Task: estimate the BLYP result for a neutral missing lead atom in Cs1 F5 Pb2 (space group I4/mmm) (vs. pure elements, 32 atoms/cell) (remark: doubtful: it includes the strain energy of another functional's geometry).
Answer: formation enthalpy 5.3 eV

Q: What does r2SCAN give for Cl6 Cs1 Mn1 V1 (space group P312)?
A: The unit cell dimension a is 6.397 Å, the unit-cell parameter c is 7.866 Å, the calculated density is 2.689 g/cm³, the mean NN distance is 2.530 Å and the shortest interatomic distance is 2.397 Å.

Q: What does MS-B86bl give for L12 AgCu3 (space group Pm-3m)?
A: The average DOS within approximately ±0.2 eV of the Fermi level is 0.308 states/eV per atom.

Q: What does r2SCAN+rVV10 give for gold replacing zinc in Ni3 O8 Sb1 Zn2 (space group R-3m) (1-in-4 replacement) (remark: not the ground state; doubtful: it includes the strain energy of another functional's geometry)?
A: The ΔE_sub is 4.9 eV.

Task: estimate the PBEsol result for iron replacing aluminum in Al2 Pd1 (space group Fm-3m) (1-in-16 replacement).
Answer: average DOS within approximately ±0.4 eV of the Fermi level 0.486 states/eV per atom, spin polarization near EF -18.41 %, cell spin magnetic moment 2.533 μB and largest on-site spin moment 2.765 μB

Task: estimate the rev-vdW-DF2 result for Cl2 Mg2 Se1 (space group P-3m1).
Answer: G_VRH 16.94 GPa, isotropic Young's modulus in the Voigt–Reuss–Hill (VRH) scheme 42.74 GPa, isotropic Poisson ratio (VRH) 0.262, longitudinal sound velocity vl (polycrystalline) 4.164 km s⁻¹, vt (polycrystal) 2.365 km s⁻¹ and θD from the mean sound velocity 280.4 K

Q: What does PBEsol give for a neutral missing iodine atom (site 2 of 2) in Br1 I2 La1 (space group P21/m) (32-atom supercell)?
A: The cell spin magnetic moment is 0.994 μB and the largest on-site spin moment is 0.155 μB.

Q: What does LDA give for the (100) face of Cs1 I5 Tl4 (space group Immm) (d_slab = 9.9 Å)?
A: The ionization potential is 5.3 eV.

Task: estimate the r2SCAN result for Cu2 Ge1 Ni1 O5 (space group C2/m).
Answer: calculated density 5.340 g/cm³, mean NN distance 1.834 Å, unit cell dimension a 9.543 Å, b lattice parameter 6.283 Å, unit-cell parameter c 7.993 Å and lattice angle β of the conventional cell 118.5 deg

Q: What does r2SCAN give for the (010) surface of MgCd2Zn2S5 (space group Cm) (5.9 Å film)?
A: The EA is 3.5 eV.

Q: What does PBEsol give for a neutral missing indium atom (site 5 of 7) in Al1 As4 In7 P4 (space group Pm) (vs. pure elements, 32 atoms/cell)?
A: The formation enthalpy is 3.4 eV.

Task: estimate the HSE06 result for copper replacing mercury in Cd2 Hg1 S4 Zn1 (space group Pm) (1-in-4 replacement).
Answer: ΔE_sub 0.6 eV

Task: estimate the LAK result for lead replacing indium in Ga3 In1 P3 Sb1 (space group Pm) (1-in-4 replacement) (remark: doubtful: it includes the strain energy of another functional's geometry).
Answer: ΔE_sub 1.8 eV

Task: estimate the PBEsol result for N1 Ti2 V2 (space group P4/mmm).
Answer: θD from the mean sound velocity 554.5 K

Q: What does r2SCAN+D3(BJ) give for a two-dimensional structure of Cu2 S3 Zr1 (space group P21/m) (N = 3 layers)?
A: The ionization potential is 5.5 eV.

Task: estimate the r2SCAN+SOC result for the (100) surface of Ti3InN (space group C2/m) (4.4 Å film).
Answer: surface energy 1.6 J/m^2

Task: estimate the HSE06 result for the (010) face of La1 Nb2 O6 (space group C2/m) (d_slab = 8.1 Å) (remark: doubtful: it includes the strain energy of another functional's geometry).
Answer: surface energy 0.8 J/m^2

Q: What does PBEsol give for the (100) face of Ge1 Si2 Sn1 (space group P2/m) (d_slab = 13.3 Å, hydrogen termination)?
A: The EA is 3.9 eV.

Task: estimate the r2SCAN result for a (100)-oriented film of Ba2 F6 Mg1 (slab thickness of about 8 Å, indexed in the ordered cell, F atoms nearest the surface replaced with Cl).
Answer: computed direct band gap 5.923 eV

Q: What does r2SCAN+D3(BJ)-ATM give for Au3Cu4InSn8 (space group P3m1)?
A: The average DOS within approximately ±0.4 eV of the Fermi level is 0.379 states/eV per atom.

Task: estimate the HSEsol result for the (001) face of Cs4 O4 Ru1 (space group I4/m) (d_slab = 11.8 Å) (remark: not the ground state).
Answer: net magnetic moment μ 0.2 μB/atom

Task: estimate the PBEsol result for Al1 Mg1 Y1 (space group P-62m).
Answer: average DOS within approximately ±0.2 eV of the Fermi level 0.272 states/eV per atom

Q: What does PBEsol give for Bi1 Sc5 Te4 (space group Immm)?
A: The frequency of the lowest Γ-point optical mode (negative values denote imaginary frequencies) is -25.76 cm⁻¹.

Task: estimate the PBEsol result for a neutral missing copper atom in MnCu2Al Heusler alloy (space group Fm-3m) (32-atom supercell).
Answer: average DOS within approximately ±0.4 eV of the Fermi level 0.391 states/eV per atom, spin polarization near EF -15.39 %, cell spin magnetic moment 27.45 μB and largest on-site spin moment 3.349 μB